First-principles data

Task: estimate the DFT-PBEsol result for the band of the O-H stretch of hydrogen-bonded OH bonded to Si (the lower in wavenumber of 2 such; one mode per cell) at the reacting site before the step O-Ru(C5H5)(CO)2* + H2O → O-Ru(OH)(CO)2* + CpH (earlier: RuCpEt(CO)2 binds at O-H and loses Et as C2H6) on (101) surface of α-cristobalite SiO2 with 4.9 Q³ silanols/nm² (1.6 nm² cell) (remark: not checked against measurements).
Answer: infrared intensity per cell for polarization perpendicular to the surface 35 km/mol